A Hf atom (bonded to 5 O at 2.03 to 2.33 Å and 2 W at 3.04 to 3.18 Å; 2.6 Å into the monoclinic HfO2(010) from the electrode's outer plane) in a stack of monoclinic HfO2(010) between W(110) electrodes was studied in r2SCAN ΔSCF (remark: atoms' shifts narrowly missed their lab check; one small model of the interface; a final state screened by an electron from the metal, up to 1 eV under the poorly screened one; the oxide's binding energies are probably too high), where its difference of the Hf 4f binding energy from that of gaseous HfF4 (the solid's counted from the Fermi level, and the gas's from the vacuum level) equals -9.40 eV.
Within LDA, polar orthorhombic (Pca21) HfO2 with Ca on 3.12% of the cation sites and compensating vacancies on 1.56% of the O sites ((111) film at 0% biaxial strain, one quasi-random Hf31CaO63 cell) (remark: not checked against measurements) is found to have a mean static permittivity (at fixed strain) of 21.0, a static permittivity normal to the film (at fixed strain) of 21.4, a mean optical permittivity of 5.09, a static permittivity along the long axis a (at fixed strain) of 18.9, a static permittivity along b (at fixed strain) of 22.8 and a static permittivity along the polar axis c (at fixed strain) of 21.4.
Within rev-vdW-DF2//r2SCAN+rVV10, the reaction MoCl5 → MoCl4* + Cl* at a full inhibitor layer of (dimethylamino)trimethylsilane (bound by SiMe3(NMe2) → SiC4H12N* + CH3*; 0.9 per nm²) on Al2O3 (amorphous, bare surface) (1.11 nm² surface unit cell) (remark: not checked against measurements; one patch of a glass that a learned potential made) is found to have a reaction energy (from the separated reactants to the adsorbed products) of -1.30 eV.
Within r2SCAN ΔSCF on r2SCAN+rVV10 geometries, an O atom (bonded to S, and to Rh of the surface) of intact adsorbed SOCl2 on uncovered (111) face of rhodium (adsorbed at an areal density of 1.01/nm²) (remark: at best metastable, as a reacted form is lower) is found to have a core-level O 1s binding energy (from the Fermi level, calibrated to one measured line) of 530.99 eV.
Within RPBE//rev-vdW-DF2, the reaction Al(C2H5)(Cp)* → Al(C2H5)* + (Cp)* on Al/Ir-terminated IrAl(110) (remark: this method puts whole depositions too far uphill) is found to have a reaction energy (each species adsorbed separately) of -0.07 eV.
the gas-phase ligand exchange MoCl5 + BH3 → MoHCl4 + BH2Cl was studied in transition-state theory with Eckart tunneling on ωB97M-V//ωB97X-D3(BJ) (remark: not checked against measurements; in ωB97M-V at 300 °C it's limited by collisions, so only an upper bound; overstated, as the saddle lies below the reactants), where its log10 of the reaction probability per collision (100 °C, high-pressure limit) equals 0.0, its log10 of the reaction probability per collision (200 °C, high-pressure limit) equals 0.0, its log10 of the reaction probability per collision (300 °C, high-pressure limit) equals -0.1 and its log10 of the reaction probability per collision (400 °C, high-pressure limit) equals -0.2.
the fragmentation of gas-phase Ru(CO)4(PF3)⁺ to PF3⁺ and neutral Ru(CO)4 was studied in ωB97M-V//ωB97X-D3(BJ) (remark: not checked against measurements), where its dissociation energy at 0 K equals 5.41 eV.
Within ωB97M-V//ωB97X-D3(BJ), the reaction CF2I2(g) + e⁻ → CF2I(g) + I⁻(g) (remark: not checked against measurements) is found to have a thermochemical threshold energy at 0 K of -0.96 eV.
Within PBEsol on rescaled r2SCAN geometries, a free-standing 0.76 nm thick (110) film of NiSi2 (Fm-3m) (4 atomic layers) (remark: not checked against measurements) is found to have an excess energy over the bulk crystal (0 K) of 0.285 eV/atom and an excess energy per nominal surface area (0 K) of 1.33 J/m².
*CNH → *CN + *H over Mo(111) was studied in optB88-vdW//rev-vdW-DF2 (remark: the same calculation in rev-vdW-DF2 missed its lab check), where its activation barrier from the adsorbed reactant equals 0.94 eV.
Within r2SCAN, an O atom (bonded to 2 Ga and 1 Zn; 3.66 Å from the defect) at an O vacancy holding one H (charge -1; as H on metal; the missing O was bonded to 1 Ga and 3 Zn; nearest metals Zn at 2.0 Å, Ga at 2.2 Å, Zn at 2.5 Å, Zn at 2.5 Å and Zn at 2.7 Å) in low-density a-InGaZnO4 (ρ = 5.53 g/cm³) (remark: not checked against measurements; a learned potential made the glass; it may ionize in a larger cell; metals trap two of the electrons, and in HSE06 such forms are almost never as stable as charge +1; without the cell's charged background, about 0.2 eV higher per unit of positive charge; with the core hole its sign may differ) is found to have an initial-state O 1s binding-energy shift (relative to its element's mean in the defect-free film) of 0.46 eV and an initial-state O 1s binding-energy shift (relative to the same atom without the defect) of 0.33 eV.
Within transition-state theory on RPBE//r2SCAN+rVV10, the etch step (*Si)2(*SiH)SiH + H2(g) → (*Si)(*SiH)SiH2 + *SiH (H2 breaking the Si-Si back bond) on Si(100)-(2×1) slab fully H-capped at the dimers, one H per dimer atom (surface unit cell of 1.18 nm²) (remark: r2SCAN+rVV10 missed its lab check on barriers) is found to have a log10 of the rate of crossing the barrier in s⁻¹ (from the gas at 1 Torr, per free site, 25 °C) of -40.7, a log10 of the rate of crossing the barrier in s⁻¹ (from the gas at 1 Torr, per free site, 250 °C) of -21.5 and a log10 of the rate of crossing the barrier in s⁻¹ (from the gas at 1 Torr, per free site, 600 °C) of -11.3.
the bimolecular gas-phase exchange NbI5 + AlCl3 → NbClI4 + AlCl2I was studied in collision-limit rate theory on CCSD(T)//ωB97X-D3(BJ) (remark: not checked against measurements; no saddle was found, and the real rate may be far lower), where its log10 of an upper bound on the rate constant in cm³ molecule⁻¹ s⁻¹ (100 °C, high-pressure limit) equals -10.3, its log10 of an upper bound on the rate constant in cm³ molecule⁻¹ s⁻¹ (200 °C, high-pressure limit) equals -10.0, its log10 of an upper bound on the rate constant in cm³ molecule⁻¹ s⁻¹ (300 °C, high-pressure limit) equals -9.9 and its log10 of an upper bound on the rate constant in cm³ molecule⁻¹ s⁻¹ (400 °C, high-pressure limit) equals -9.8.
Within HSE06-D3(BJ)//r2SCAN+rVV10, the ligand transfer F* + SiCl4 → Cl* + SiFCl3, which hands Cl to a top Ga atom (originally bonded to 5 F) on GaF3(01-12) (5-fold-coordinated site) (surface unit cell of 2.01 nm²) (remark: not checked against measurements) is found to have an adsorption energy before reaction (negative if bound) of -0.64 eV, a reaction energy (from the separated reactants to the separated products) of -0.53 eV, a reaction energy (from the separated reactants to the adsorbed products, before desorption) of -0.92 eV and a desorption energy of the gaseous product of 0.39 eV.
Within ωB97M-V//ωB97X-D3(BJ), the gas-phase dissociation SiBr2I⁻ → SiBrI + Br⁻ (remark: not checked against measurements) is found to have a dissociation energy at 0 K of 2.10 eV.
the Cr + Pb system (two neutral atoms in free space) (collision: head-on, energy: CM frame, electronic state: lowest found) was studied in scalar-relativistic r2SCAN (remark: not checked against measurements), where its distance of closest approach (at 300 eV) equals 0.895 Å, its distance of closest approach (at 1000 eV) equals 0.657 Å and its distance of closest approach (at 3000 eV) equals 0.473 Å.
Cu diffusing by the vacancy mechanism in V2N (P-31m) (on the V sublattice, in a pair with one V vacancy) was studied in PBEsol on r2SCAN geometries (remark: not checked against measurements; activation energies built on it missed their lab check), where its migration barrier (within the (001) plane) equals 2.84 eV, its upper bound on the migration barrier (in all three dimensions) equals 2.91 eV and its top of the highest hop in which the guest moves (above the lowest guest-vacancy pair) equals 0.86 eV.
the dissociation of SiCl2I2* into SiClI2* and Cl* on Si-terminated hexagonal MoSi2(10-11) was studied in r2SCAN+rVV10//rev-vdW-DF2 (remark: not checked against measurements; the surface itself rearranges), where its reaction energy (each species adsorbed separately) equals -1.33 eV.
single Ti atom on free-standing monolayer 1H-WS2 with a single W vacancy was studied in HSE06+rVV10 on r2SCAN+rVV10 geometries (remark: the same calculation in r2SCAN+rVV10 missed its lab check), where its binding energy (at its deepest site, against the free atom, positive if bound) equals 12.48 eV and its energy relative to an adatom on the pristine sheet (at its deepest site) equals -10.83 eV.
Within LAK with a full core hole on r2SCAN geometries, an O atom (of a hydroxyl; neighbours Ga at 1.85 Å (which has 4 O), Ga at 1.94 Å (5 O); H at 1.008 Å; 1.01 Å from the defect) at interstitial H (charge +1; as a hydroxyl; nearest metals Ga at 2.2 Å, Ga at 2.3 Å, Ga at 2.6 Å, Ga at 2.9 Å and Ga at 2.9 Å) in Ga2O3 in the amorphous phase (broadening width 1 eV, energies corrected to reproduce the experimental peak in ZnO) (remark: such values missed their lab check; a learned potential made the glass; includes a lasting rearrangement of the glass) is found to have an onset of the O K-edge absorption (where the cross-section reaches 0.25 Mb) of 533.93 eV, a centroid of the O K-edge absorption (over 528 to 548 eV) of 540.09 eV and a peak energy of the O K-edge absorption (the only peak) of 539.8 eV.
wurtzite AlN alloyed with In and La at 8.33% and 8.33% of the cation sites, respectively (stress-free, Al40In4La4N48 SQS supercell, one configuration) was studied in r2SCAN, where its static permittivity perpendicular to c (at fixed strain) equals 9.86 and its static permittivity along c (at fixed strain) equals 11.51.
the ZrF3 + HF abstraction channel of the gas-phase H + ZrF4 reaction was studied in PW6B95-D3(BJ)//ωB97X-D3(BJ) (remark: the same calculation in ωB97M-V missed its lab check on transition metals' reaction enthalpies), where its reaction enthalpy at 298 K equals 85.1 kJ/mol.
Within HISS, the N_O defect in a-In-Ga-Zn-O with a cation ratio of In:Ga:Zn = 1:4:1 (for EF at the conduction band minimum and ½N2 and ½O2 reservoirs, at the oxygen site formerly bound to gallium at 1.81 and 1.87 Å and zinc at 1.94 Å) (remark: a learned potential made the glass; not checked against measurements, and a related check on crystals missed; one site in one model) is found to have a formation energy (charge +1) of 6.50 eV and a formation energy (charge -1) of 3.38 eV.
Within ωB97M-V/C-PCM//B3LYP-D4, the aqueous cleavage of the Si-C bond of Si(OH)3-CH2SiH3 (a cluster model of SiC or SiCO) by water (helped by ethylenediamine) (with 3 extra explicit water molecules and 1 M etchant, via an associative route other than the lowest route identified) (remark: this method missed its lab check) is found to have a Gibbs energy barrier at 25 °C (largest rise from the reactants or any minimum reached first) of 140.4 kJ/mol.